{"compound": "FeCu3C6N6", "space_group": "No. 162", "system": "(11-20) biaxial strain, ε = -1%", "method": "PET-OMat-S (machine-learned potential)", "total energy per atom referenced to zero strain [meV/atom]": 0.528, "average in-plane normal stress (+ tensile, − compressive) [GPa]": -0.442}
{"compound": "Mo2VReS8", "space_group": "No. 44", "system": "(010) biaxial strain, ε = +2.4%", "method": "r2SCAN+D3(BJ)", "total energy per atom referenced to zero strain [meV/atom]": 17.00, "average in-plane normal stress (+ tensile, − compressive) [GPa]": 6.353}
{"compound": "Cu4HfZrSe6", "space_group": "Pm", "system": "-1.6% uniaxial strain along [010]", "method": "r2SCAN+D3(BJ)", "total energy per atom referenced to zero strain [meV/atom]": 2.148, "σ_uniaxial (tensile > 0) [GPa]": -1.938}
{"compound": "CsRb4CuSb2", "space_group": "No. 166", "system": "+2.25% shear, axes [0001] and [1-100]", "method": "vdW-DF-cx", "total energy per atom referenced to zero strain [meV/atom]": 0.119, "shearing stress (τ) [GPa]": 0.053}
{"compound": "SrY4Se5", "space_group": "No. 166", "system": "+1.5% shear, axes [0001] and [1-100]", "method": "PET-OMAD-S (machine-learned potential)", "total energy per atom referenced to zero strain [meV/atom]": 0.989, "shearing stress (τ) [GPa]": 0.882}
{"compound": "Sr2WTiO6", "space_group": "C2/m", "system": "-0.8% uniaxial strain along [100]", "method": "SevenNet-l3i5 (machine-learned potential)", "total energy per atom referenced to zero strain [meV/atom]": 0.756, "σ_uniaxial (tensile > 0) [GPa]": -0.845}
{"compound": "Co2Pt2Cu3", "space_group": "No. 12", "system": "(001) biaxial strain, ε = +0.75%", "method": "EAM (force field)", "total energy per atom referenced to zero strain [meV/atom]": 1.059, "average in-plane normal stress (+ tensile, − compressive) [GPa]": 1.854}
{"compound": "Sr2Cu2Al", "space_group": "No. 166", "system": "(0001) biaxial strain, ε = +2.4%", "method": "PET-OMat-S (machine-learned potential)", "total energy per atom referenced to zero strain [meV/atom]": 10.41, "average in-plane normal stress (+ tensile, − compressive) [GPa]": 2.188}
{"compound": "MgV2O5", "space_group": "No. 63", "system": "+1.2% strain applied along the [001] axis", "method": "PET-OMat-S (machine-learned potential)", "total energy per atom referenced to zero strain [meV/atom]": 0.500, "σ_uniaxial (tensile > 0) [GPa]": 1.058}
{"compound": "NaCdF3", "space_group": "No. 161", "system": "-1% strain applied along the [11-20] axis", "method": "SevenNet-l3i5 (machine-learned potential)", "total energy per atom referenced to zero strain [meV/atom]": 0.244, "σ_uniaxial (tensile > 0) [GPa]": -0.518}
{"compound": "AgZnNbO4", "space_group": "No. 82", "system": "(001) biaxial strain, ε = -1.5%", "method": "r²SCAN", "total energy per atom referenced to zero strain [meV/atom]": 0.866, "average in-plane normal stress (+ tensile, − compressive) [GPa]": -0.473}
{"compound": "zinc-blende MgSe", "system": "(001) biaxial strain, ε = +1.5%", "method": "PET-OMat-S (machine-learned potential)", "total energy per atom referenced to zero strain [meV/atom]": 1.593, "average in-plane normal stress (+ tensile, − compressive) [GPa]": 0.617}